Computed values

[HSE06 hybrid DFT] ScInSe2 (R3m): calculated E_g = 0.51 eV
[SCAN] monoclinic Li2SnI4 (lithium tin iodide) (#12): volume per atom = 37.0 Å³ per atom